r²SCAN ΔSCF gives C on O's site next to Ti on Zr's site in monoclinic ZrO2 (space group P21/c) (charge +2, on the O site with 3 Zr at 2.05 to 2.16 Å, atom: C with 2 O at 1.47 to 1.49 Å, 1 Ti at 1.98 Å and 2 Zr at 2.43 to 2.79 Å, part of the defect) (remark: such values missed their lab check) an initial-state part of the C 1s shift (relative to interstitial C at charge +4) of -5.29 eV.

r²SCAN ΔSCF on r²SCAN+rVV10 geometries gives a C atom (bonded to O and 2 C) of intact adsorbed acetylacetone (enol) on hydroxylated hexagonal La2O3(0001) (10.0 OH/nm²) (coverage 0.83 × 10¹⁴ cm⁻²) (remark: not checked against measurements; one of several forms of this termination; the surface is metastable, as it has a lower form; at best metastable, as a reacted form is lower; a bond of the surface opens) an initial-state part of the C 1s shift (relative to C bonded to O and 2 C in gaseous Hacac, 1.31, 1.38 and 1.49 Å from its heavy neighbours) of -1.65 eV.

r²SCAN ΔSCF on r²SCAN+rVV10 geometries gives a C atom (bonded to 2 H, and to Si and Ge of the surface) of intact adsorbed CH2 on Si0.5Ge0.5(100)-(2×1), with one H on each dimer atom (coverage 0.82 per nm²) (remark: not checked against measurements; one random arrangement of the alloy; partly dissociated, with a bond stretched by over 18%; at best metastable, as a reacted form is lower; a bond of the surface opens) an initial-state part of the C 1s shift (relative to C bonded to 4 H in gaseous CH4) of 1.08 eV and a final-state (screening) part of the C 1s shift (relative to C bonded to 4 H in gaseous CH4) of -3.56 eV.

r²SCAN ΔSCF on r²SCAN+rVV10 geometries gives a C atom (bonded to 2 H and 2 C; one of 2 alike) of intact adsorbed BuOH on O-covered Mo(110) (0.50 ML, threefold sites, 2×1) (coverage 0.89 × 10¹⁴ cm⁻²) (remark: not checked against measurements) an initial-state part of the C 1s shift (relative to C bonded to 2 H and 2 C in gaseous BuOH, a mean over 2 such atoms, after adding the adsorbate-free surface's work function) of 1.21 eV.